First-principles data

| Compound | Case | Functional | Remark | Result |
|---|---|---|---|---|
| gaseous W(CO)(PH3) | name: carbonyl(phosphine)tungsten | G0W0@ωB97X-D3(BJ)//ωB97X-D3(BJ) | not checked against measurements | ionisation energy of occupied level 1, counted from the highest, degenerate levels grouped 6.4 eV; ionisation energy of occupied level 2, counted from the highest, degenerate levels grouped 6.9 eV; ionisation energy of occupied level 3, counted from the highest, degenerate levels grouped 7.1 eV; ionisation energy of occupied level 4, counted from the highest, degenerate levels grouped 7.1 eV; ionisation energy of occupied level 5, counted from the highest, degenerate levels grouped 7.2 eV; ionisation energy of occupied level 6, counted from the highest, degenerate levels grouped 7.4 eV |
| gaseous CH2FCHF2 | name: 1,1,2-trifluoroethane | G0W0@ωB97X-D3(BJ)//ωB97X-D3(BJ) | - | ionisation energy of occupied level 1, counted from the highest, degenerate levels grouped 13.0 eV; ionisation energy of occupied level 2, counted from the highest, degenerate levels grouped 13.9 eV; ionisation energy of occupied level 3, counted from the highest, degenerate levels grouped 14.9 eV; ionisation energy of occupied level 4, counted from the highest, degenerate levels grouped 15.3 eV; ionisation energy of occupied level 5, counted from the highest, degenerate levels grouped 16.0 eV; ionisation energy of occupied level 6, counted from the highest, degenerate levels grouped 17.6 eV |
| gaseous Zr(OMe) | name: methoxozirconium | G0W0@ωB97X-D3(BJ)//ωB97X-D3(BJ) | not checked against measurements | ionisation energy of occupied level 1, counted from the highest, degenerate levels grouped 5.9 eV; ionisation energy of occupied level 2, counted from the highest, degenerate levels grouped 6.4 eV; ionisation energy of occupied level 3, counted from the highest, degenerate levels grouped 6.8 eV; ionisation energy of occupied level 4, counted from the highest, degenerate levels grouped 11.6 eV; ionisation energy of occupied level 5, counted from the highest, degenerate levels grouped 15.8 eV; ionisation energy of occupied level 6, counted from the highest, degenerate levels grouped 15.9 eV |
| gaseous Ir(CO)3(NO) | name: tricarbonyl(nitrosyl)iridium | G0W0@ωB97X-D3(BJ)//ωB97X-D3(BJ) | not checked against measurements | ionisation energy of occupied level 1, counted from the highest, degenerate levels grouped 8.8 eV; ionisation energy of occupied level 2, counted from the highest, degenerate levels grouped 9.6 eV; ionisation energy of occupied level 3, counted from the highest, degenerate levels grouped 11.0 eV; ionisation energy of occupied level 4, counted from the highest, degenerate levels grouped 16.3 eV; ionisation energy of occupied level 5, counted from the highest, degenerate levels grouped 16.8 eV; ionisation energy of occupied level 6, counted from the highest, degenerate levels grouped 17.9 eV |
| gaseous Te(SiMe3)Cl | name: chloro(trimethylsilyl)tellurium | G0W0@ωB97X-D3(BJ)//ωB97X-D3(BJ) | - | ionisation energy of occupied level 1, counted from the highest, degenerate levels grouped 8.1 eV |
| gaseous SiCl3 | name: silicon trichloride | G0W0@ωB97X-D3(BJ)//ωB97X-D3(BJ) | not checked against measurements | ionisation energy of occupied level 1, counted from the highest, degenerate levels grouped 9.4 eV; ionisation energy of occupied level 2, counted from the highest, degenerate levels grouped 12.1 eV; ionisation energy of occupied level 3, counted from the highest, degenerate levels grouped 12.5 eV; ionisation energy of occupied level 4, counted from the highest, degenerate levels grouped 13.1 eV; ionisation energy of occupied level 5, counted from the highest, degenerate levels grouped 13.6 eV; ionisation energy of occupied level 6, counted from the highest, degenerate levels grouped 14.0 eV |
| gaseous MoO2Br | name: bromodioxomolybdenum | G0W0@ωB97X-D3(BJ)//ωB97X-D3(BJ) | not checked against measurements | ionisation energy of occupied level 1, counted from the highest, degenerate levels grouped 9.6 eV; ionisation energy of occupied level 2, counted from the highest, degenerate levels grouped 11.6 eV; ionisation energy of occupied level 3, counted from the highest, degenerate levels grouped 12.0 eV; ionisation energy of occupied level 4, counted from the highest, degenerate levels grouped 12.3 eV; ionisation energy of occupied level 5, counted from the highest, degenerate levels grouped 12.5 eV; ionisation energy of occupied level 6, counted from the highest, degenerate levels grouped 13.4 eV |
| gaseous BEt3 | name: triethylborane | G0W0@ωB97X-D3(BJ)//ωB97X-D3(BJ) | - | ionisation energy of occupied level 1, counted from the highest, degenerate levels grouped 10.4 eV; ionisation energy of occupied level 2, counted from the highest, degenerate levels grouped 12.4 eV; ionisation energy of occupied level 3, counted from the highest, degenerate levels grouped 12.8 eV; ionisation energy of occupied level 4, counted from the highest, degenerate levels grouped 13.1 eV; ionisation energy of occupied level 5, counted from the highest, degenerate levels grouped 14.8 eV; ionisation energy of occupied level 6, counted from the highest, degenerate levels grouped 15.4 eV |
| gaseous Rh(PF3)3 | name: tris(trifluorophosphine)rhodium | G0W0@ωB97X-D3(BJ)//ωB97X-D3(BJ) | not checked against measurements | ionisation energy of occupied level 1, counted from the highest, degenerate levels grouped 8.2 eV; ionisation energy of occupied level 2, counted from the highest, degenerate levels grouped 9.1 eV; ionisation energy of occupied level 3, counted from the highest, degenerate levels grouped 9.4 eV; ionisation energy of occupied level 4, counted from the highest, degenerate levels grouped 9.9 eV; ionisation energy of occupied level 5, counted from the highest, degenerate levels grouped 10.2 eV; ionisation energy of occupied level 6, counted from the highest, degenerate levels grouped 10.7 eV |
| gaseous MoCl5(OH) | name: pentachloro(hydroxo)molybdenum | G0W0@ωB97X-D3(BJ)//ωB97X-D3(BJ) | not checked against measurements | ionisation energy of occupied level 1, counted from the highest, degenerate levels grouped 11.0 eV; ionisation energy of occupied level 2, counted from the highest, degenerate levels grouped 11.5 eV; ionisation energy of occupied level 3, counted from the highest, degenerate levels grouped 11.7 eV; ionisation energy of occupied level 4, counted from the highest, degenerate levels grouped 12.0 eV; ionisation energy of occupied level 5, counted from the highest, degenerate levels grouped 12.1 eV; ionisation energy of occupied level 6, counted from the highest, degenerate levels grouped 12.5 eV |
| gaseous IrOBr3 | name: tribromooxoiridium | G0W0@ωB97X-D3(BJ)//ωB97X-D3(BJ) | not checked against measurements | ionisation energy of occupied level 1, counted from the highest, degenerate levels grouped 9.6 eV; ionisation energy of occupied level 2, counted from the highest, degenerate levels grouped 10.8 eV; ionisation energy of occupied level 3, counted from the highest, degenerate levels grouped 11.0 eV; ionisation energy of occupied level 4, counted from the highest, degenerate levels grouped 12.2 eV; ionisation energy of occupied level 5, counted from the highest, degenerate levels grouped 12.5 eV; ionisation energy of occupied level 6, counted from the highest, degenerate levels grouped 13.7 eV |
| gaseous Si(OMe)3(OPh) | name: trimethoxy(phenoxy)silane | G0W0@ωB97X-D3(BJ)//ωB97X-D3(BJ) | - | ionisation energy of occupied level 1, counted from the highest, degenerate levels grouped 8.5 eV; ionisation energy of occupied level 2, counted from the highest, degenerate levels grouped 9.2 eV; ionisation energy of occupied level 3, counted from the highest, degenerate levels grouped 11.0 eV; ionisation energy of occupied level 4, counted from the highest, degenerate levels grouped 11.4 eV; ionisation energy of occupied level 5, counted from the highest, degenerate levels grouped 11.8 eV; ionisation energy of occupied level 6, counted from the highest, degenerate levels grouped 12.0 eV |